Benchmark for CeNi2Sn2 (P4/nmm)

Band gap
- calculated, DFT-HSE06: 0.00 eV
- calculated, DFT-r2SCAN: 0.00 eV
- experiment: 0 eV (CaBe2Ge2 type, a metal, no gap)